First-principles data

## Ba3SbAs (space group P21/c)
HSE06 results
calculated bandgap: 1.17 eV